DFT results

According to hybrid DFT (HSE06), a Nb_Ta center in TaTi₆SiC₄ (P6̄m2, No. 187) (on 1 of 4 sublattice sites) has a ΔE_sub of 0.0 eV.

At the DFT (r2SCAN) level, the CuWTi₂(1 1 0) surface (P4/mmm, No. 123) (4.5 Å thick layer) shows a surface energy σ of 2.2 J m-2.

According to hybrid DFT (HSE06), the NiIr₄W₅(1 1 0) surface (P4/mmm, No. 123) (5.8 Å thick layer) has an electronic DOS in a window of about ±0.2 eV centered on the Fermi energy of 0.625 states/eV per atom.

According to DFT (LDA), a Cu_Mg center (site 2 of 3) in Zn₄CdMg₃S₈ (Cm, No. 8) (on 1 of 6 sublattice sites) (remark: doubtful: the moment doesn't fit the electron count, so bands are partly filled on this k-mesh) has a total spin magnetic moment of the cell of 0.823 μB and a highest spin moment of any atom of 0.283 μB.

According to DFT (PBEsol), CuPd₃Fe (C2/m, No. 12) has a length of lattice vector a of 11.06 Å, a cell length b of 2.732 Å, a lattice parameter c of 8.996 Å, a crystal density of 10.87 g/cc, a mean nearest-neighbour (NN) spacing of 2.577 Å and an angle between the a and c axes of the conventional cell of 99.29 degrees.

At the DFT (r2SCAN) level, PtHfCa₄O₈ (P2/m, No. 10) shows an atomic volume of 13 Å3/atom.

At the DFT (r2SCAN) level, Pt3Al (Pm-3m) shows a bulk modulus of 249 GPa.

At the DFT (PBEsol) level, W₂Si (P3̄1m, No. 162) (remark: doubtful: two programs disagree under PBEsol) shows an optical constant k at λ = 589 nm of 2.539.

At the rVV10 level, a Ni_Se center (site 2 of 3) in ZrSe₃ (P2₁/m, No. 11) (on 1 of 24 sublattice sites) (remark: doubtful: a label or description may not fit the structure that was computed) shows a ΔE_sub of 1.0 eV.

At the DFT (r2SCAN) level, an As_Se center (site 2 of 3) in Zn₅S₂Se₃ (Cm, No. 8) (on 1 of 9 sublattice sites) shows a ΔE_sub of 2.2 eV.

According to DFT (r2SCAN), a V_Zn× center in ZnMoTa₂ (P4/mmm, No. 123) (32-site supercell) has a mean outward displacement of first-shell atoms from the defect site of -0.032 Å and a maximum host-atom displacement of 0.064 Å.

According to DFT (r2SCAN), Ni₃AgY₂Ge₄ (C222, No. 21) has a length of lattice vector a of 5.793 Å, a cell length b of 5.828 Å and a lattice parameter c of 9.850 Å.

According to N12, an Ag_Ni center (12-fold site) in Ni₇Ca₃B₂ (C2/m, No. 12) (on 1 of 21 sublattice sites) has an electronic DOS in a window of about ±0.4 eV centered on the Fermi energy of 0.396 states/eV per atom.

According to DFT (PBEsol), W₃₁Li (Fm3̄m, No. 225) has an electronic DOS in a window of about ±0.4 eV centered on the Fermi energy of 0.441 states/eV per atom.

According to DFT (LDA), the ZrTl₂Se₃(0 1 0) surface (P2₁/m, No. 11) (8.0 Å thick layer) has an ionization potential of 5.5 eV.

At the PET-OMAD-S (machine-learned potential) level, a P_Ge center in tetragonal GeO₂ (on 1 of 16 sublattice sites) shows a ΔE_sub of 0.3 eV.